First-principles data

formula; case; theory; remark; thermodynamic transition level ε(+1/0) relative to the 4H-SiC valence band maximum [eV]; thermodynamic transition level ε(0/-1) relative to the 4H-SiC valence band maximum [eV]
(V_O + F) complex near the SiO2/4H-SiC interface, polar faces; 3.1 Å inside the amorphous SiO2 layer from interface 1, which it forms with the Si face ((0001)) of 4H-SiC; TASK; "one site in one model; the same calculation in HSE06 missed its lab check"; 1.96; 2.94